DFT results

| compound | symmetry | functional | result |
|---|---|---|---|
| LiAg2PSe4 | I-42m | DFT-HSE06 | median photon energy hν for optical transitions 6.014 eV; mixing energy relative to Li3PSe4 and Ag3PSe4 in the I-42m structure 3.477 meV/atom |
| In4Hf2SnO12 | P1 | DFT-HSE06 | median photon energy hν for optical transitions 10.19 eV |